DFT results

## crystalline SiO2 in the α-cristobalite form, (101) face, with 4.9 F atoms/nm², ligand transfer F* + GaCl3 → Cl* + GaFCl2, which hands Cl to a top Si atom (originally bonded to 3 O and 1 F), 1.63 nm² supercell
rev-vdW-DF2//r2SCAN+rVV10 results
remark: r2SCAN+rVV10 missed its lab check on barriers; a higher saddle may lie on the way
activation energy from the adsorbed state: 1.20 eV
TS energy relative to separated reactants: 0.83 eV
transition-state energy relative to the adsorbed products: 0.47 eV
overall barrier including desorption (largest rise from any state to a later one): 1.20 eV

## B2H6 adsorbed on aminated monoclinic HfO2(001), with 3.8 bridging NH2 and 3.8 bridging OH per nm², intact molecule, surface coverage 0.95 nm^-2
ωB97M-V//r2SCAN+rVV10 results
remark: not checked against measurements; the surface is metastable, as it has a lower form
energy of adsorption, negative when adsorption is favorable: -0.45 eV

## NH2/H-terminated Si(100)-(2×1) (one of each per dimer, all NH2 on the same side of the dimer row), reaction N-H* + Ti(NMe2)4 → N-Ti(NMe2)3* + HNMe2 (first ligand exchange), cell area 1.18 nm²
r2SCAN+rVV10 results
remark: its k-points omit Γ, so the gap may be too wide
vacuum-aligned highest occupied eigenvalue of the initial slab: -4.53 eV
E_LUMO of the slab vs. vacuum (before the step): -3.01 eV
E_HOMO − E_vac of the slab after the reaction step with any gaseous product removed: -4.06 eV

## amorphous In-Ga-Zn oxide (In:Ga:Zn = 2:1:1), O atom (bonded to 2 In and 1 Ga; 3.08 Å from the defect) at interstitial H (charge -1; as H on metal; nearest metals In at 1.8 Å, Ga at 1.9 Å, Ga at 2.7 Å, Ga at 3.2 Å and In at 3.2 Å)
r²SCAN results
remark: not checked against measurements; a learned potential made the glass; the structure isn't a minimum in HSE06; usually not the lowest form at this charge; includes a lasting rearrangement of the glass; without the cell's charged background, about 0.2 eV higher per unit of positive charge; with the core hole its sign may differ
initial-state O 1s core-level binding energy shift relative to the O average in the defect-free film: -0.02 eV
O 1s binding energy shift in the initial-state approximation, relative to the same atom without the defect: 0.06 eV